the FeRuZrSc (110) surface (F$\bar{4}$3m, #216) (film 8.9 angstroms in thickness) was studied in GGA-PBEsol, where its surface formation energy equals 2.2 J m⁻².
Within HSE, the (010) surface of Cs2Al2P2S (C2/m) (4.0 Å film) is found to have a surface formation energy of 0.4 J m⁻².
the TaAsTe (100) surface (Immm, #71) (film 7.1 angstroms in thickness) was studied in MACE-MPA-0 (machine-learned potential), where its surface formation energy equals 0.9 J m⁻².
Within TM, the Cu$_{2}$Pt (10$\bar{1}$0) surface (P$\bar{3}$m1, #164) (film 4.6 angstroms in thickness) (remark: doubtful: it includes the strain energy of another functional's geometry) is found to have a surface formation energy of 2.3 J m⁻².
the Li$_{4}$OBr$_{2}$ (100) surface (I4/mmm, #139) (film 3.9 angstroms in thickness) was studied in r²SCAN, where its surface formation energy equals 0.4 J m⁻².
the AlAu$_{6}$Y (010) surface (C2/m, #12) (film 4.3 angstroms in thickness) was studied in HSE (remark: doubtful: it includes the strain energy of another functional's geometry), where its surface formation energy equals 0.9 J m⁻².
Within HSE, the Ca$_{2}$AsI (11$\bar{2}$0) surface (R$\bar{3}$m, #166) (film 4.3 angstroms in thickness) is found to have a surface formation energy of 0.6 J m⁻².
Within SOGGA, the (100) surface of YCuS2 (Pnma) (6.6 Å film) (remark: doubtful: it includes the strain energy of another functional's geometry) is found to have a surface formation energy of 0.6 J m⁻².
the Sc$_{2}$SbS (10$\bar{1}$0) surface (R$\bar{3}$m, #166) (film 9.9 angstroms in thickness) was studied in r2SCAN+rVV10+SOC (remark: doubtful: it includes the strain energy of another functional's geometry), where its surface formation energy equals 1.3 J m⁻².
Within HSE, the (001) surface of Zn2ZrGe2 (Cmcm) (3.8 Å film) (remark: doubtful: it includes the strain energy of another functional's geometry) is found to have a surface formation energy of 1.2 J m⁻².
The (10-10) surface of La4AgZn2Al (R-3m) (7.6 Å film) was studied in mBEEF (remark: doubtful: it includes the strain energy of another functional's geometry), where its surface formation energy equals 0.9 J m⁻².
the WHfSi (100) surface (Pnma, #62) (film 6.9 angstroms in thickness) was studied in r²SCAN, where its surface formation energy equals 3.4 J m⁻².